Simulation summary

DFT-HSE06 gives cubic dicalcium germanide (-1.5% (001) biaxial strain) a theoretical band gap of 0.9 eV.
DFT-r2SCAN predicts that ordered In0.5Ga0.25Al0.25Sb (I-4, no. 82) (remark: doubtful) has a static dielectric constant of 16.
PET-OMat-S (machine-learned potential) gives MgZn2S2Te (P3m1, no. 156) (remark: without LO-TO splitting) a highest zone-center phonon frequency of 327 cm-1.
MACE-MPA-0 (machine-learned potential) predicts that AgMgVSO3 (P1, no. 1) has a lowest optical phonon at the zone centre (negative if imaginary) of 37.77 cm⁻¹.